At the r2SCAN level, Hf3Nb2N5 [R-3m] shows a density of states within about 0.2 eV of the Fermi level of 0.335 states/eV per atom. At the SevenNet-l3i5 (machine-learned potential) level, h-MgO (initial structure: P63/mmc) shows an energy of formation of -2.66 eV/atom. In experiments on MgO (Fm-3m), the formation enthalpy is -601.6 kJ/mol. At the SCAN level, WVS2Se2 [P3m1] (biaxial ε_∥ = +2%, (0001) plane) shows a computed band gap of 0.00 eV. At the PET-OMat-S (machine-learned potential) level, ordered Ga0.5Al0.5P [R3m] (+1.2% [0001]/[1-100] shear strain) shows an energy relative to the unstrained cell of 0.369 meV/atom and a shear stress of 0.461 GPa.